Simulation summary

compound & symmetry & system & theory & energy relative to the unstrained structure [meV per atom] & average in-plane normal stress (+ tensile, − compressive) [GPa] \\
\hline
Mo1 S3 Se1 W1 & P3m1 & (0001) in-plane biaxial strain of -3% & PBE+D3(BJ) & 29.52 & -9.264 \\